## monoclinic La3YSc4O12 (space group No. 6)
r2SCAN results
largest longitudinal e: 0.43 C/m²
largest longitudinal d: 2.0 pC/N
largest shear d: 4.4 pC/N
size of hydrostatic d: 1.0 pC/N
largest longitudinal g: 7.8 mV m/N
largest thickness coupling k2: 0.3 %

## tetragonal Mg2SnSiN4 (space group No. 121)
r2SCAN results
largest longitudinal e: 0.75 C/m²
largest longitudinal d: 3.0 pC/N
largest shear d: 6.0 pC/N
size of hydrostatic d: 0.0 pC/N
largest longitudinal g: 36.5 mV m/N
largest thickness coupling k2: 2.1 %